Calculated properties

CO on the Si-terminated IrSi(011) surface (axes b < a < c) by RPBE//rev-vdW-DF2 (remark: the same calculation in rev-vdW-DF2 missed its lab check) -> adsorption energy (negative if bound) -1.07 eV, formation energy (against CH4(g), H2O(g) and H2(g)) 1.64 eV